DFT results

Cu₄O₁₇P₄SrTi (P42₁2)
functional: r2SCAN
hole effective mass in the ab plane: 22 mₑ

Au₆SnY (C2/m)
functional: r2SCAN
bulk modulus B_0: 109 GPa